DD-PBE0 + transition-state theory with r²SCAN prefactors predicts that O-vacancy defect in low-density a-InGaZnO₄ (5.24 g cm⁻³) (structure 3, 168 atoms per cell) (remark: a learned potential made the glass; not checked against measurements; corrected for the glass's own relaxation) has an effective activation energy of defect diffusion, charge state +2, 100 to 400 °C of 1.87 eV and a log10 D_0 (cm²/s), q = +2, 100–400 °C of 0.9.